{"formula": "Si6C5Ge", "sg": "Cm, no. 8", "xc": "DFT-PBE", "density of states within about 0.4 eV of the Fermi level [states/eV per atom]": 0.104}